At the r2SCAN meta-GGA level, the (10-14) facet of O3-lithium chromite shows a surface energy of 1.25 J/m².
At the r2SCAN meta-GGA level, the (001) facet of Be5Ge2Si3N10 (P21) shows a surface energy of 1.29 J/m².
At the r2SCAN meta-GGA level, the (100) facet of Y2(CN2)3 (yttrium cyanamide) (C2/m) shows a surface energy of 0.47 J/m².
According to r2SCAN meta-GGA, the (112) facet of Rh2ZrSn intermetallic (I4/mmm) has a surface energy of 1.40 J/m².
According to r2SCAN meta-GGA, the (110) facet of RhSiP (Pmn21) has a surface energy of 1.33 J/m².
At the r2SCAN meta-GGA level, the (010) facet of Zr3Al6Ge (zirconium aluminum germanide) (Cmmm) shows a surface energy of 1.23 J/m².
According to r2SCAN meta-GGA, the (010) surface of Gd2W4O15 (P21/c) has a surface energy of 0.58 J/m².
At the r2SCAN meta-GGA level, the (110) facet of Sr2Ca3Cr2O7 (strontium calcium chromium oxide) (Immm) shows a surface energy of 0.98 J/m².
According to r²SCAN+rVV10, the (100) facet of PdPtSb2Se2 (Pca21) has a surface energy of 0.62 J/m².
According to r2SCAN meta-GGA, the (001) facet of AgScInO3(OH) (P21/m) has a surface energy of 0.46 J/m².
According to r²SCAN+rVV10, the (100) facet of Na3NbS4 (sodium niobium sulfide) (P-421c) has a surface energy of 0.37 J/m².
At the DFT (PBEsol) level, the (10-1) facet of RhZr24O47 (rhodium zirconium oxide) (P1) shows a surface energy of 1.40 J/m².
According to r2SCAN meta-GGA, the (102) surface of Mn3NiGe3 (Pnma) has a surface energy of 1.42 J/m².
At the r2SCAN meta-GGA level, the (110) facet of Ti7Ir6Pt3N3 (titanium iridium platinum nitride) (Pm-3m) shows a surface energy of 2.46 J/m².
According to DFT (PBEsol), the (001) facet of Ti3Bi intermetallic (I4/mmm) has a surface energy of 1.42 J/m².
According to r2SCAN meta-GGA, the (101) facet of TiAl2Ge (titanium aluminum germanide) (Cmcm) has a surface energy of 0.89 J/m².